Calculated properties

crystal  symmetry  method  remark  ω_max(Γ) [cm-1]
Sr2RuBiO6  Fm-3m  MACE-MPA-0 (machine-learned potential)  without LO-TO splitting  664